First-principles data

Calculations on S substitutional for Si at the C11b MoSi₂ (211) twin boundary (Si substitutional site, 1.2 Å off the boundary plane, 1 solute/0.85 nm²) with r2SCAN (remark: not checked against measurements) yield an E_seg relative to a substitutional site in bulk MoSi₂ (negative if bound) of -1.05 eV.
With r2SCAN, we obtain for C on the Si site at the tetragonal MoSi₂(110)/N-terminated wurtzite AlN(0001̄) coincidence interface (on the highest-compression Si site, 1 solute per 0.71 nm², 4:9 surface-cell ratio, 0.1° in-plane rotation, AlN under -2.8% and -3.1% strain) (remark: not checked against measurements; an idealized interface, with no sites tried inside the AlN; the solute relaxes over 1 Å off that site) an E_seg relative to a substitutional site in bulk MoSi₂ (negative if bound) of -1.07 eV.
Calculations on Cu in place of Si at the CSL interface of tetragonal MoSi₂(110) with β-Si₃N₄(0001) (solute on an Si site, 3.4 Å from the interface, 0.53 nm²/solute, 3:1 matched surface cells, rotated 29.9°, Si₃N₄ strained by 3.1%/2.8%) with r2SCAN (remark: not checked against measurements; an idealized interface, with no sites tried inside the Si3N4) yield an E_seg relative to a substitutional site in bulk MoSi₂ (negative if bound) of 0.85 eV.
Calculations on As substituting for Si at the coincidence interface of tetragonal MoSi2(110) with N-terminated WC-type TaN(0001) (substituting on the most open Si site, one solute atom per 0.71 nm², matched at 4:9 surface cells, rotated by 0.1°, TaN strained by 2.8% and 2.5%) with r2SCAN (remark: not checked against measurements; an idealized interface, with no sites tried inside the TaN) yield an E_seg relative to a substitutional site in bulk MoSi₂ (negative if bound) of -0.78 eV.